crystal  symmetry  system  method  remark  result
MgCu2PbSe4  I-4  -  r²SCAN  -  density 5.635 g/cm³; mean distance to the nearest neighbour 2.474 Å; lattice constant a 5.828 Å; lattice constant c 11.70 Å; mean distance from the Pb site to its 4 nearest neighbours 2.731 Å
Hf3Zr2N5  C2/m  -  PET-OMAD-S (machine-learned potential)  -  formation energy -1.96 eV/atom
Mg2CdI6  C2/m  at 2 GPa  HSE06+D3  doubtful  hole mass (harmonic mean over directions) 0.825 m_e
MnRhAsO  Pmmn  ferromagnetic alignment  r²SCAN  -  density of states within about 0.4 eV of the Fermi level 0.260 states/eV per atom; largest spin moment on one atom 4.245 μB
Sr2ZrTiO6  P4/mmm  -  revTPSS  -  hole mass (harmonic mean over directions) 1.259 m_e
Na2ZnGeTe4  I-4  lattice fixed to that of Na2ZnSnTe4  GGA-PBEsol  doubtful: it relaxed to a cell whose proportions differ from the given one's by over 8%  mean electron effective mass 1.37 m_e
Co2PtAl4  R-3m  -  r²SCAN  -  bulk modulus 166 GPa
Nb3Ir4Ge4  Immm  -  r²SCAN  -  formation energy -0.38 eV/atom